DFT results

When MoSeTe (P-6m2) is calculated with PW91, the average electron effective mass is 0.71 m_0.
When B6P5N (Cm) (+1.5% shear strain between [100] and [010]) is calculated with PBEsol (remark: doubtful), the average electron effective mass is 0.34 m_0.
When GeSc2Te4 (R-3m) is calculated with LDA, the average electron effective mass is 0.77 m_0.
When LaAlS3 (I-4m2) is calculated with PBE, the average electron effective mass is 0.47 m_0.
We ran PBE+D3(BJ) on TiSnS4 (P3m1, No. 156) (under 0.5 GPa pressure) and found that its average electron effective mass is 0.74 m_0.
When WMoSe3Te (P3m1) is calculated with LDA (remark: doubtful), the average electron effective mass is 0.53 m_0.
When BaAg2O2 (I41/amd, No. 141) ((110) plane strained biaxially by -0.5%) is calculated with PBEsol (remark: doubtful: the differences between the cells may be largely numerical noise or rounding), the average electron effective mass is 0.94 m_0.
We ran PBEsol on a sheet of SnS2 (biaxial strain ε∥ = +4.5%) and found that its average electron effective mass is 0.41 m_0.
We ran PBEsol on Na3AlF6 (Fm-3m, No. 225) and found that its average electron effective mass is 0.57 m_0.
When Al4P3As (I-42m, No. 121) (+1% biaxial strain in (001), no Poisson relaxation) is calculated with PBEsol, the average electron effective mass is 0.30 m_0.
We ran GLLB-SC on Sc3AlN4 (P-43m) and found that its average electron effective mass is 0.44 m_0.
We ran PBE on InB2AlP4 (Amm2, No. 38) and found that its average electron effective mass is 0.51 m_0.